{"compound": "orthorhombic K₂NaAlAs₂", "space_group": "Ibam", "method": "a model fitted to full electron-phonon transport (PBEsol, on bands fitted to HSE06's)", "maximum n-type power factor (direction-averaged, from a model fitted to full matrix elements) [μW/(cm K²)]": 3.8}
{"compound": "stannite CuZn₂InSe₄", "method": "a model fitted to full electron-phonon transport (PBEsol, on bands fitted to HSE06's)", "maximum n-type power factor (direction-averaged, from a model fitted to full matrix elements) [μW/(cm K²)]": 11}